Calculations on YGa₃Sc₆N₁₀ in Pm with DFT (LDA) (remark: doubtful: it includes the strain energy of another functional's geometry) yield a mixing energy relative to Y₂Sc₃N₅ and Ga₂Sc₃N₅ in the C2/m structure of 31.29 meV per atom.